Computed values

ordered W0.5Mo0.5TeS, atomically thin sheet by GGA-PBE -> WF 4.82 eV
sodium bismuth selenide (Na3BiSe4) (space group I-43m) by r²SCAN -> ν_VRH 0.429, polycrystalline longitudinal sound velocity 2.371 km/s, isotropic aggregate VS 0.836 km/s, elastic-constant Debye temperature TD 94.56 K